GGA-PBE predicts that an orthorhombic intermetallic TiW5(010) slab [Cmmm, no. 65] (6.7 Å thick film) has a density of states N(E) averaged over approximately E_F ± 0.2 eV of 0.922 states/eV per atom. PET-OMat-S (machine-learned potential) predicts that Hf3P2Se3 [P-62m] has a highest phonon frequency at q = 0 for the cell used in the calculation of 268.3 cm-1. PET-MAD-S 1.6+D3(BJ) (machine-learned potential) gives a two-dimensional (2D) nanosheet of monoclinic MoTeSe [C2/m, no. 12] (1 layer thick) a formation energy from the elements of -0.43 eV atom⁻¹. GGA-PBE gives phosphorus at the boron position (site 1 of 2) in orthorhombic ScTaB4 (scandium tantalum boride) [Pmmm, no. 47] (dopant: P, 12.5%) a density of states N(E) averaged over approximately E_F ± 0.4 eV of 0.279 states/eV per atom.